Calculated properties

phosphorus jump along the O–Ge–O linkage, where germanium replaces Si⁴⁺, around site 32 in model A of the Si(001)–SiO2 interface (Si–O–Si bond angles 167° and 165°) by PET-MAD (a learned potential) -> energy change in the hop 0.212 eV, migration barrier 0.562 eV
O hopping along Si³⁺-Si³⁺-O at a Si(001)/SiO2 interface, model B (entry 2: Si-Si 2.26 Å, Si-O-Si 125°) by r2SCAN (VASP, on a learned potential's structure) -> energy change in the hop 6.32 eV, migration barrier 6.89 eV
Si migration along the Si⁰-Si³⁺-O path at the Si(001)/SiO2 interface under +2.7% strain (model A, entry 1, Si-Si bond length 2.39 Å, Si-O-Si bond angle 118°) by PET-MAD (a learned potential) -> energy change in the hop 1.37 eV, migration barrier 1.37 eV
Al hopping along Ge(for Si³⁺)-O-Si⁴⁺ at a Si(111)/SiO2 interface, model A (across 40: Si-O-Si 159°) by PET-MAD (a learned potential) -> energy change in the hop 1.61 eV, migration barrier 2.01 eV
sulfur atom jumping along the Si⁰–Si²⁺–CH2 route (CH2 replacing O) in model H of the interface between (110) silicon and SiO2 (entry 20, with Si–Si bond length 2.40 Å and Si–O–Si bond angle 129°) strained by +3.0% by HSE06 (CP2K, on a learned potential's structure) -> energy change in the hop 1.19 eV, migration barrier 4.28 eV
N hopping along Si¹⁺-B(for O)-Si³⁺ at a Si(001)/SiO2 interface, model B (across 31: Si-O-Si 167°) at +7.0% strain by PET-MAD (a learned potential) -> energy change in the hop -0.806 eV, migration barrier 2.57 eV
C moving between two O atoms bonded to the same Si⁴⁺ at the Si(110)/SiO2 interface (model A, around site 8, with Si–O–Si angles of 129° and 153°) by PET-MAD (a learned potential) -> energy change in the hop -0.172 eV, migration barrier 1.82 eV
O hopping along Si⁰-Ge(for Si²⁺)-CH2(for O) at a Si(001)/SiO2 interface, model A (entry 10: Si-Si 2.37 Å, Si-O-Si 138°) by HSE -> energy change in the hop 1.36 eV, migration barrier 2.87 eV
interfacial As hop in entry 27 (rough Si(001)/SiO2, path Si(0)-Si(+2)-O, r(Si-Si) = 2.45 Å, θ(Si-O-Si) = 142°) by PET-MAD (a learned potential) -> energy change in the hop 1.14 eV, migration barrier 1.98 eV
B hopping along Si⁰-Ge(for Si¹⁺)-O at a Si(110)/SiO2 interface, model A (entry 77: Si-Si 2.39 Å, Si-O-Si 164°) by PET-MAD (a learned potential) -> energy change in the hop -2.17 eV, migration barrier 1.29 eV
P moving between two O atoms bonded to the same Si⁴⁺ at the Si(001)/SiO2 interface (model A, around site 32, with Si–O–Si angles of 167° and 165°) by PET-MAD (a learned potential) -> energy change in the hop 0.328 eV, migration barrier 0.886 eV
H (q = +1) diffusing via the O-Si⁴⁺-O path in amorphous SiO2 (model A, site 12, Si-O-Si bond angles of 123° and 154°) by HSE06 (CP2K, on relaxed structures) -> energy change in the hop -0.0989 eV, migration barrier 1.53 eV